Computed values

DFT-r2SCAN predicts that As5Ga4In2Sb (space group P3m1) has a ΔEf of -0.34 eV per atom.
DFT-PBE predicts that Co3Ni2Si10 (space group C2/m) has a ΔEf of -0.45 eV per atom.
DFT-PBEsol predicts that Al4Bi2LaO12Sc (space group P-42m) has a ΔEf of -2.74 eV per atom.
DFT-PBE gives GeNbSi3W (space group Pm) (remark: doubtful: it includes the strain energy of another functional's geometry) a ΔEf of -0.31 eV per atom.
r2SCAN+rVV10 gives HfO8Zr3 (space group C222) (remark: doubtful: it includes the strain energy of another functional's geometry) a ΔEf of -3.82 eV per atom.
revPBE predicts that Cu4Pt (space group R-3m) (remark: doubtful: it includes the strain energy of another functional's geometry) has a ΔEf of -0.01 eV per atom.
PW91 gives As5Ga2In4P (space group Cm) (remark: doubtful: it includes the strain energy of another functional's geometry) a ΔEf of -0.26 eV per atom.
MACE-MPA-0+D3(BJ) (machine-learned potential) gives a 2D slab of Cl3Ga4N3 (space group Cm) (1 layer) a ΔEf of -0.61 eV per atom.
SevenNet-l3i5 (machine-learned potential) predicts that Hg4Se3Te (space group P-43m) has a ΔEf of -0.19 eV per atom.
PBE+D4 predicts that GaInSe3 (space group R3m) has a ΔEf of -0.51 eV per atom.
DFT-PBEsol gives Mg2Pd3O8 (space group P63mc) a ΔEf of -1.17 eV per atom.
DFT-PBE predicts that Co2FeNi2 (space group I4/mmm) has a ΔEf of 0.01 eV per atom.
r2SCAN+D3(BJ) gives Pt2SSe3 (space group P2/m) a ΔEf of -0.46 eV per atom.
Measurements on Al4Ba (I4/mmm) find a formation enthalpy of -0.243 eV/atom (298 K). DFT-r2SCAN gives Al4Ba (space group I4/mmm) a ΔEf of -0.28 eV per atom.
RPBE predicts that Co6Ge4MgSi2 (space group P-6m2) (remark: doubtful: it includes the strain energy of another functional's geometry) has a ΔEf of -0.25 eV per atom.
PET-MAD-S 1.6 (machine-learned potential) predicts that C3HfNZr3 (space group Amm2) has a ΔEf of -1.35 eV per atom.